Simulation summary

Li2PtO3 (space group C2/m), at 10 GPa by r²SCAN+D3(BJ) -> volume 8.5 Å³/atom
CdMg2SO2 (space group Cm) by r²SCAN (remark: doubtful) -> hole mass (harmonic mean over directions) 0.655 m_e
monoclinic CdPb$_3$Se$_2$STe (space group Cm, no. 8), on the lattice of CdHg3Se2STe by r²SCAN -> mean distance to the nearest neighbour 2.732 Å, mean distance from the Pb site to its 4 nearest neighbours 2.974 Å
CuCl3 (space group C2/m) by HSE06+D3(BJ) (remark: not the ground state) -> net magnetic moment 0.50 μB/atom
tetragonal La$_2$InCd (space group P4/mmm, no. 123) by GGA-PBEsol (remark: without LO-TO splitting) -> highest zone-center phonon frequency 104 cm-1
orthorhombic ordered Ba$_{0.5}$Sr$_{0.5}$Fe$_2$PAs (space group Amm2, no. 38) by r²SCAN -> volume 18.0 Å³/atom
LuAsO4 (space group I41/amd) by PET-OMAD-S (machine-learned potential) -> shear modulus (Hill average) 55.29 GPa, Young's modulus (Hill average) 143.5 GPa, elastic constant C11 187.6 GPa, elastic constant C12 54.43 GPa, elastic constant C13 76.46 GPa, elastic constant C33 312.5 GPa
Ge2N2O (space group Cmc21) by HSE06 -> calculated smallest direct gap 4.575 eV
monoclinic In$_4$HgSeTe$_2$ (space group P2/m, no. 10) by HSE06 -> calculated band gap 0.00 eV
monoclinic Cs$_4$SiCN$_4$ (space group C2/m, no. 12) by PET-MAD-S 1.6 (machine-learned potential) -> formation energy -0.40 eV/atom
monoclinic ScInS$_3$ (space group P2$_1$/m, no. 11), +1.5% uniaxial strain along [010], other dimensions held by optB86b-vdW -> calculated smallest direct gap 1.777 eV
tetragonal Ni$_5$Au (space group P4/mmm, no. 123) by r²SCAN (remark: without LO-TO splitting) -> highest zone-center phonon frequency 278 cm-1
WNbGeSi3 (space group P4/mmm) by MS2 -> volume 14.3 Å³/atom
hexagonal ScHf$_2$B$_6$ (space group P6/mmm, no. 191) by GGA-PBEsol -> formation energy -1.05 eV/atom
Mg4Cd2TeSe5 (space group P1), -1% uniaxial strain along [001] by r²SCAN -> static dielectric constant 7.8
orthorhombic Ag$_8$CuNi (space group Cmmm, no. 65), -3% biaxial strain in the (001) plane by r²SCAN (remark: without LO-TO splitting) -> highest zone-center phonon frequency 213 cm-1